Compound	System	Theory	Remark	O 1s core ionization energy (relative to the vacuum level of the surface with no adsorbate, calibrated using one experimental peak) [eV]	ΔBE(O 1s) vs. the substrate peak [eV]
silanol-terminated SiO2 (α-cristobalite, (101) face) with 4.9 single ≡Si–OH sites per nm²	O atom (in a molecule with no bond to the surface; bonded to H and C; donating an H bond to O) of intact adsorbed HCOOH, coverage = 0.61/nm2	HSE06 ΔSCF on r2SCAN+rVV10 geometries	its lab check passed, but had no case like this	539.94	1.99